{"formula": "monoclinic ordered Ge0.5Si2.5N4", "sg": "Pm, monoclinic", "case": "neutral missing nitrogen atom (v_N) (site 5 of 8), 28-atom cell", "xc": "HSE06", "remark": "doubtful", "net spin moment of the cell [μB]": 0.012, "largest spin moment on one atom [μB]": 0.001}
{"formula": "rhombohedral ordered In0.5Al1.5O3", "sg": "R3, rhombohedral", "case": "substitutional cadmium impurity at the aluminum site (Cd_Al) (site 2 of 3), 1 in 12", "xc": "LDA", "remark": "doubtful: a missing or small moment may come from starting with too little spin, or none", "net spin moment of the cell [μB]": 0.000, "largest spin moment on one atom [μB]": 0.000}